According to PBE0, V_Al-V_O in rhombohedral lanthanum aluminum oxide (remark: a level of v_Al–v_O may be missing) has a (1-/2-) level relative to the valence band maximum of 4.68 eV and a (2-/3-) level relative to the valence band maximum of 5.10 eV.

According to r2SCAN, tetragonal Ti2FeAu [P4/mmm] has a maximum magnon propagation speed of 39 km s⁻¹ and a magnon velocity (minimum) of 32 km s⁻¹.

At the r2SCAN level, the neutral point defect Vac_V in monoclinic Cu3V4S8 [Cm] (V-rich growth, Wyckoff site 4b at x = 0.11, y = 0.28, z = 0.56) shows an unrelaxed defect formation energy of 4.26 eV.

According to HSE06 with spin–orbit coupling, GaN/In0.375Al0.5Ga0.125N grown on ZnO(0001) (remark: the electron barrier from the first layer into the second missed its lab check) has a computed energy gap of In0.375Al0.5Ga0.125N of 2.704 eV.

At the HSE06 with spin–orbit coupling level, holes in triclinic barium zinc diphosphate (BaZnP2O7) [P-1] (remark: The holes are so heavy that they may hop rather than move in bands, which the calculation assumes) shows a maximum PF/τ at 300 K of 5.5 ×10¹⁰ W/(m K² s), a maximum PF/τ at 600 K of 7.1 ×10¹⁰ W/(m K² s) and a maximum PF/τ at 900 K of 9.3 ×10¹⁰ W/(m K² s).

At the r2SCAN level, monoclinic Ti8Nb2Ir [C2/m] shows an electric field gradient Vzz at Ir of 4.34 ×10²¹ V/m² and an asymmetry parameter η of the Ir EFG tensor of 0.64.

According to r2SCAN, triclinic AgAlSi3O8 [P-1] (at T = 300 K) has a 4ph percentage of the scattering rate of heat-carrying modes of 13 and a percentage contribution of tunneling to thermal conductivity of 36.

At the r2SCAN level, BiMnSe2Br [Pnma] shows a ΘCW of -103 K.

According to r2SCAN with HSE06 band edges, the point defect Co_Zn in trigonal barium zinc niobium oxide (Ba3ZnNb2O9) [P-3m1] (under the most favorable growth conditions for the defect) (remark: further charges may be stable) has a formation energy with the Fermi level at midgap of 0.00 eV.

According to r2SCAN, tetragonal dimagnesium cobalt pentahydride has an effective mass of the hole polaron of 3.8 m_0.

At the r2SCAN+rVV10 level, Ba2CaRh [Immm] shows an elastic stiffness C23 of 5.7 GPa.

At the r2SCAN level, iridium-193 Mössbauer spectra of tetragonal Zr4IrCu [I422] shows an electric quadrupole splitting at the iridium nucleus of -1.48 mm/s, an electric field gradient Vzz at Ir of -9.59 ×10²¹ V/m² and an asymmetry parameter η of the Ir EFG tensor of 0.00.

At the r2SCAN level, the 197Au Mössbauer spectrum of Y7Au2Se2 [Imm2] shows an electric quadrupole splitting at the gold nucleus of 2.08 mm/s, an electric field gradient Vzz at Au of 18.3 ×10²¹ V/m² and an asymmetry parameter η of the Au EFG tensor of 0.67.

According to r2SCAN with spin–orbit coupling, orthorhombic Co3Ni [Pmmn] has a magnetocrystalline anisotropy K of 0.038 MJ/m³ and a magnetocrystalline anisotropy energy of 0.0025 meV per magnetic atom.

At the r2SCAN with spin–orbit coupling level, orthorhombic Co3Ni2Rh [Fddd] shows a magnetocrystalline anisotropy K of 0.022 MJ/m³ and a magnetocrystalline anisotropy energy of 0.0019 meV per magnetic atom.

According to HSE06 with spin–orbit coupling, conduction-band electrons in triclinic ordered Ge0.3125Si0.6875 [P1] has a maximum PF/τ at 900 K of 65 ×10¹⁰ W/(m K² s).

At the r2SCAN level, iridium-193 Mössbauer spectra of cubic LaYIr4 [F-43m] shows an electric quadrupole splitting at the iridium nucleus of -3.62 mm/s, an electric field gradient Vzz at Ir of -23.4 ×10²¹ V/m² and an asymmetry parameter η of the Ir EFG tensor of 0.00.

At the r2SCAN level, orthorhombic Ba2Ag [Pnma] shows a density of electronic states at εF of 0.78 per eV per atom.

At the r2SCAN level, Na2P2S6 [P21/m] shows a polaronic electron mass of 8.2 m_0.

At the r2SCAN with HSE06 band edges level, the point defect Mg_i in orthorhombic Li2MgBr4 [Cmmm] (under the most favorable growth conditions for the defect) shows a formation energy with the Fermi level at midgap of -0.88 eV.

According to r2SCAN+rVV10, CsAuPuTe3 [P21/m] has an electric field gradient Vzz at Au of 7.94 ×10²¹ V/m² and an asymmetry parameter η of the Au EFG tensor of 0.78.

At the r2SCAN+rVV10 level, monoclinic BaAuSbTe3 [P2_1/m] shows an electric field gradient Vzz at Au of 5.59 ×10²¹ V/m² and an asymmetry parameter η of the Au EFG tensor of 0.93.

According to HSE06 with spin–orbit coupling, holes in hexagonal LiBaSb [P6_3/mmc] has a S at carrier concentration 1e+21 cm⁻³ and T = 600 K of 38 uV/K.

At the r2SCAN level, V_Ge-V_Ge in diamond-cubic germanium [Fd-3m] shows a (0/1-) level relative to the valence band maximum of -0.03 eV.

According to r2SCAN, HfTa2Ir9 [P4/mmm] has an electric field gradient Vzz at Hf of 2.49 ×10²¹ V/m², a modulus of the hafnium nuclear quadrupole coupling e²Qq/h of 203 MHz and a highest Hf NQR frequency of 43.4 MHz.

According to r2SCAN, MgPtTaO6 [P42nm] has a u_rms of O along c at 298 K of 0.069 angstrom and an O RMS displacement ⊥ c at 298 K of 0.077 angstrom.

At the r2SCAN+rVV10 level, BaTiO3(100) (P4mm) with a TaN(11-20) (P-62m) overlayer shows an interface dipole barrier of 0.47 eV.

At the HSE06 with spin–orbit coupling level, conduction-band electrons in trigonal LaRhTeO6 [P-31c] shows a maximum PF/τ at 300 K of 18 ×10¹⁰ W/(m K² s), a maximum PF/τ at 600 K of 26 ×10¹⁰ W/(m K² s) and a maximum PF/τ at 900 K of 27 ×10¹⁰ W/(m K² s).

At the r2SCAN level, tetragonal LaHfIr2Al [I-4m2] shows an electric field gradient Vzz at Hf of 13.2 ×10²¹ V/m².

At the r2SCAN+rVV10 with HSE06 band edges level, ScAlN2(010) (Pmc2_1) [wurtzite (10-10)] covered by PbSe(100) (Fm-3m) (remark: this method missed its lab check) shows a conduction band offset (PbSe relative to ScAlN2) of -2.81 eV.

According to r2SCAN with spin–orbit coupling, conduction-band electrons in trigonal bismuth monotelluride (BiTe) [P-3m1] (remark: The undoped crystal's own electrons and holes change the coefficient by 10 μV/K or more up to 10²⁰ per cm³ at 300 K, up to 10²⁰ at 600 K and up to 10²⁰ at 900 K, and the second set's often at heavier doping and lower temperature too. Those values, of which some even have their sign reversed, hang on the overlap, and on giving electrons and holes the same relaxation time. r2SCAN can close a real gap. HSE06 gives these bands no gap) has a maximum PF/τ at 300 K of 10 ×10¹⁰ W/(m K² s) and a maximum PF/τ at 600 K of 23 ×10¹⁰ W/(m K² s).

At the r2SCAN+rVV10 shifted to the HSE06 gap level, monoclinic C12H12B2F4N4O [P2_1] shows an Abbe value of 5.2.